Calculated properties

Task: estimate the r2SCAN on HSE06 geometries result for Pd_Zn in ZnO (charge +2, spin 1, about C3v symmetry, nucleus: Zn with 4 O at 1.94 to 2.01 Å, 3.37 Å from the atom with the most spin, mean of 6 alike) (remark: the isotropic part lacks core polarization).
Answer: isotropic part of the zinc-67 hyperfine coupling -3.77 MHz and ⁶⁷Zn dipolar hyperfine coupling T (A∥ = a_iso + 2T) 0.93 MHz